Calculated properties

[DFT (r2SCAN)] tetragonal KSb4F13 in I-4, no. 82: root mean square atomic displacement (K, ∥ c, 298 K) = 0.140 Å, root mean square atomic displacement (K, ⊥ c, 298 K) = 0.208 Å, root mean square atomic displacement (Sb, ∥ c, 298 K) = 0.142 Å, root mean square atomic displacement (Sb, ⊥ c, 298 K) = 0.133 Å, root mean square atomic displacement (F, ∥ c, 298 K) = 0.167 Å, root mean square atomic displacement (F, ⊥ c, 298 K) = 0.164 Å
[HSE06 + SOC] tetragonal In2BiTe4 in P4/nnc, no. 126, p-type conduction: highest power factor normalised by the relaxation time at 300 K = 6.8 ×10¹⁰ W/(m K² s), highest power factor normalised by the relaxation time at 600 K = 13 ×10¹⁰ W/(m K² s), highest power factor normalised by the relaxation time at 900 K = 17 ×10¹⁰ W/(m K² s)